DFT results

1. Pt6Ni2Co (P-1): r2SCAN meta-GGA Co local moment 2.26 Bohr magnetons, Ni local moment 1.01 Bohr magnetons
2. C8H14N4O (P-1): r2SCAN meta-GGA r2SCAN gap without SOC 3.20 eV
3. ZnTi6Te2 (P-62m): r2SCAN meta-GGA (remark: metallic, and in good metals electrons carry most of the heat) ratio of bulk modulus to shear modulus 2.18, longitudinal wave speed cL 5.55 km s⁻¹, shear sound velocity 2.96 km s⁻¹, average speed of sound 3.30 km s⁻¹, characteristic Debye temperature Θ 376 K, κph,min 0.93 W m-1 K-1
4. Zr3Ni2 (Immm): r2SCAN meta-GGA EFG Vzz (Ni) 7.55 ×10²¹ V/m², ηQ(Ni) 0.02, absolute value of eQV_zz/h at the nickel nucleus 29.6 MHz, highest Ni NQR frequency 14.8 MHz
5. Ir2MgGe2 (P4/nmm): r2SCAN meta-GGA volume-normalised absorption cross-section of a small spherical particle in water over 400–700 nm 17 μm²/μm³, volume-normalised absorption cross-section of a small spherical particle in water over 700–1350 nm 5.4 μm²/μm³
6. Y8P4S3 (C2/m): r2SCAN meta-GGA unscreened Drude plasma energy 3.15 eV, minimum unscreened plasma energy over polarizations 3.02 eV, lowest volume plasmon energy Ep 16.90 eV, solar absorptance αs (opaque) 57 %, luminous transmittance of a 10 nm thick film 67 %, spectral extent of optical hyperbolicity 0.00 eV
7. SnTlNaBr6 (P-31c): r2SCAN+rVV10 average electron effective mass 1.80 m_0
8. Pd12NiMg3 (P4/mmm): r2SCAN meta-GGA ρλ along the worst axis 11.4 ×10⁻¹⁶ Ω m², spin polarization of the current 23 %
9. Sn2GeSe3 (P3m1): r2SCAN shifted to the HSE06 gap+SOC RI (long-wavelength limit) 6.08, ε∞ 37.0, index of refraction at 589 nm 5.35, long-wavelength birefringence 0.031, refractive-index anisotropy at 589 nm 0.273, absorption threshold for vertical transitions at α = 1 μm⁻¹ 0.24 eV
10. AsS (Pbcn): r2SCAN+rVV10 average net Bader charge per As atom 0.61 e, average net Bader charge per S atom -0.61 e
11. Al9Ag4Sr (I4/mcm): r2SCAN meta-GGA unscreened Drude plasma energy 4.46 eV, minimum unscreened plasma energy over polarizations 3.97 eV, lowest volume plasmon energy Ep 13.98 eV, plasmonic quality factor −ε1/ε2 at 633 nm 0.60, solar absorptance αs (opaque) 26 %, luminous transmittance of a 10 nm thick film 16 %
12. Cu7BiO12 (Im-3): r2SCAN meta-GGA Bi 6s orbital occupancy per atom 1.9, centroid of the occupied Bi 6s PDOS (E_VBM = 0) -8.23 eV, Bi 6p orbital occupancy per atom 1.2, centroid of the occupied Bi 6p PDOS (E_VBM = 0) -3.80 eV, Cu 3d orbital occupancy per atom 9.0, centroid of the occupied Cu 3d PDOS (E_VBM = 0) -3.35 eV
13. MgAl8 (I4/mmm): r2SCAN meta-GGA average net Bader charge per Mg atom 1.54 e, average net Bader charge per Al atom -0.19 e
14. PaCa2K3S6 (C2/m): r2SCAN+rVV10 n-type DOS effective mass 21 m_0, electron effective density of states (Nc) at 300 K 2.4e+21 cm⁻³, energy separation between the two lowest conduction bands 0.16 eV, effective mass of holes 3.8 m_0, hole DOS effective mass 9.2 m_0, effective density of states in the valence band at 300 K 7e+20 cm⁻³
15. BaSr4Ir (C2/m): r2SCAN meta-GGA plasma frequency 1.53 eV, Fermi velocity vF (rms) 2.71 ×10⁵ m/s, ρ0 × λ 62.5 ×10⁻¹⁶ Ω m², smallest principal plasma frequency 1.39 eV, ħω_p (max) 1.69 eV, ρλ along the most favorable axis 49.5 ×10⁻¹⁶ Ω m²
16. Al3Zr2Si2 (C2/m): r2SCAN meta-GGA interband ε2 at 3 eV 22, interband ε2 at 5 eV 13
17. VMnRbI6 (C2): HSE06 hybrid DFT computed bandgap energy 1.6 eV
18. LiAu2 (Cmcm): r2SCAN meta-GGA minimum lithium–gold bond distance d_min 2.74 Å, Au–Au nearest-neighbor distance 2.77 Å
19. Cs3Pr2PmS6 (C2/m): r2SCAN+rVV10 shifted to the HSE06 gap (remark: 4f levels left out) absorption threshold for vertical transitions at α = 1 μm⁻¹ 3.38 eV, computed absorption onset relative to the band gap 0.38 eV, absorption threshold for vertical transitions at α = 10 μm⁻¹ 3.54 eV, α at 589 nm (direct transitions only) 0.00 per μm, ideal solar cell efficiency for a 0.5 μm thick absorber with direct absorption only 1.6 %
20. Zr(SO4)2·4H2O (Fddd): r2SCAN+rVV10 shifted to the HSE06 gap RI (long-wavelength limit) 1.66, ε∞ 2.76, index of refraction at 589 nm 1.68, long-wavelength birefringence 0.046, refractive-index anisotropy at 589 nm 0.049, Abbe's number 62 [observed: refractive index = 1.646 (zircosulfate, orthorhombic, at 589 nm)]
21. Mg3Ge2 (P43212): r2SCAN meta-GGA λ at the reflectance dip 720 nm, reflectance at the local minimum of the reflection spectrum 62 %
22. Ni6GeSi (P4/mmm): r2SCAN meta-GGA unscreened Drude plasma energy 5.00 eV, minimum unscreened plasma energy over polarizations 4.18 eV, lowest volume plasmon energy Ep 19.18 eV, plasmonic quality factor −ε1/ε2 at 633 nm 0.49, solar absorptance αs (opaque) 36 %, luminous transmittance of a 10 nm thick film 28 %
23. Pt3MnLa2Si4 (P-4m2): r2SCAN meta-GGA ΔEf -1.1 eV/atom
24. Al4PtIr3Y2 (P-4m2): r2SCAN meta-GGA average Bader volume of Y 15.2 Å^3, average Bader volume of Ir 32.4 Å^3, average Bader volume of Pt 25.8 Å^3, average Bader volume of Al 6.3 Å^3
25. double perovskite BiSmSr2O6: r2SCAN meta-GGA hole effective mass along the b axis 3.5 m_0, mh* (10° from c*) 4.7 m_0, valence-band hole effective mass at an angle of 10° to a 4.9 m_0
26. AlInBa2O5 (P63/mmc): r2SCAN meta-GGA in-plane electron effective mass m*ab 0.49 m_0, electron effective mass along [001] 0.49 m_0
27. Mn3Gd2Sb4S12 (P-1): r2SCAN meta-GGA 45 component of the elastic stiffness tensor in Voigt notation -4.2 GPa, 46 component of the elastic stiffness tensor in Voigt notation -2.6 GPa, 56 component of the elastic stiffness tensor in Voigt notation 0.5 GPa
28. MoW6Nb (Cmmm): r2SCAN meta-GGA absolute value of eQV_zz/h at the molybdenum nucleus 1.23 MHz, highest Mo NQR frequency 0.369 MHz
29. NiFe3P4 (Pm): r2SCAN meta-GGA 46 component of the elastic stiffness tensor in Voigt notation -4.9 GPa
30. ZnIrNiHf (I-4m2): r2SCAN meta-GGA Zn 3d orbital occupancy per atom 9.9, band center ε_3d − EF of occupied Zn states -7.43 eV
31. VN3S2Cl2 (P-1): r2SCAN+rVV10 EFG Vzz (V) -5.51 ×10²¹ V/m², ηQ(V) 0.70, absolute value of eQV_zz/h at the vanadium nucleus 6.93 MHz, highest V NQR frequency 1.41 MHz
32. Ir2Rb3H9 (P63/mmc): HSE06 hybrid DFT computed min. direct gap 3.56 eV, computed SOC-corrected band gap 3.46 eV, computed Eg^dir (with SOC) 3.52 eV